Calculated properties

orthorhombic Na3PdH4 in Pmn21 was studied in DFT-r2SCAN, where its resistivity times mean free path along worst axis equals 81.0 ×10⁻¹⁶ Ω m².
Co6OF11 in Amm2 was studied in DFT-HSE06, where its theoretical band gap equals 2.38 eV.
Within r2SCAN+rVV10 shifted to the HSE06 gap, triclinic CuGaCOCl4 in P-1 is found to have a refractive index at long wavelengths of 1.73, an electronic permittivity of 2.98, a refractive index at 589 nm of 1.76, a birefringence at long wavelengths of 0.115, a birefringence at 589 nm of 0.126 and a Abbe number of 36.
rhombohedral Hf2CrCo3 in R-3m was studied in DFT-r2SCAN, where its electrons per atom (filled shells, Hf 5d) equals 3.2, its band centre from the Fermi level (filled shells, Hf 5d) equals -2.37 eV, its electrons per atom (filled shells, Cr 3d) equals 5.2, its band centre from the Fermi level (filled shells, Cr 3d) equals -1.72 eV, its electrons per atom (filled shells, Co 3d) equals 7.8 and its band centre from the Fermi level (filled shells, Co 3d) equals -2.34 eV.
tetragonal Pb2(CO3)Cl2 in P4/mbm was studied in DFT-r2SCAN, where its electron density of states mass equals 0.86 m_e, its effective density of conduction states at 300 K equals 2e+19 per cm³, its distance to the next conduction band equals 0.20 eV, its hole mass equals 1.1 m_e, its hole density of states mass equals 2.3 m_e and its effective density of valence states at 300 K equals 8.9e+19 per cm³.
Within DFT-HSE06, BaV12S16 in Cm is found to have a theoretical band gap of 1.35 eV.
Within DFT-r2SCAN, tetragonal Y4AuAl3 in P4/mmm is found to have a states at the Fermi level of 0.52 per eV per atom.
Within DFT-r2SCAN, tetragonal BaZn4Sn3 in P4/mmm is found to have an interband ε2 (3 eV) of 22 and an interband ε2 (5 eV) of 4.9.
tetragonal V4S9Br4 in P4/nmm was studied in r2SCAN+rVV10, where its elastic constant (C11) equals 32.3 GPa, its elastic constant (C12) equals 11.3 GPa, its elastic constant (C13) equals 10.4 GPa, its elastic constant (C33) equals 25.8 GPa, its elastic constant (C44) equals 3.9 GPa and its elastic constant (C66) equals 29.3 GPa.
Within DFT-r2SCAN, tetragonal Sr2Cu3SnGe4 in P-4m2 is found to have a volume of 19.9 Å³ per atom.
hexagonal Zr3Ti2Pt3 in P63/mcm was studied in DFT-r2SCAN, where its bulk modulus equals 163 GPa.
Within r2SCAN+rVV10, monoclinic Cu2ScTe3 in C2/m is found to have an elastic constant (C44) of 21.5 GPa, an elastic constant (C55) of 19.9 GPa, an elastic constant (C66) of 21.5 GPa, an elastic constant (C15) of 10.6 GPa, an elastic constant (C25) of 3.7 GPa and an elastic constant (C35) of 3.7 GPa.
Within DFT-r2SCAN, hexagonal CaPdAl9 in P63/mmc is found to have a quadrupole coupling size (Pd) of 28.6 MHz and a highest NQR line (Pd) of 8.58 MHz.
Within DFT-r2SCAN, rhombohedral YPt3Ga3 in R-3 is found to have an interband ε2 (3 eV) of 16 and an interband ε2 (5 eV) of 9.2.
Within DFT-r2SCAN, NaTlSO4 in P31c is found to have a distance to the next valence band of 0.12 eV.
La7In in Fm-3m was studied in DFT-r2SCAN, where its electrons per atom (filled shells, La 5d) equals 2.3, its band centre from the Fermi level (filled shells, La 5d) equals -0.98 eV, its electrons per atom (filled shells, La 4f) equals 0.1, its band centre from the Fermi level (filled shells, La 4f) equals -0.61 eV, its electrons per atom (filled shells, In 5s) equals 1.2 and its band centre from the Fermi level (filled shells, In 5s) equals -5.29 eV.